formula  space group  functional  B/G ratio  compressional wave velocity [km/s]  vt [km/s]  Debye sound velocity vD [km/s]  Debye temperature [K]  lower limit of lattice thermal conductivity [W/mK]
Eu2SiO3Cl2  I4/m, #87  r²SCAN  2.61  4.37  2.20  2.47  278  0.70